DFT results

A neutral P atom on N's site in clean AlN(0001)-(2×2) surface with Al adatoms (lateral cell size 1.00 nm²) was studied in r2SCAN+rVV10 (remark: includes a rearrangement of the surface), where its change in the cell's outward dipole (with P in the fourth atomic layer, from the slab with P in the sixth atomic layer) equals -0.07 e Å.